Simulation summary

Q: What does DFT-r2SCAN give for interstitial Ir in amorphous Al2O3 (in the +3 charge state, mean over the most stable site of each cell) (remark: this method missed its lab check; a learned potential made the glass)?
A: The distance from Ir to its nearest atom is 1.97 Å.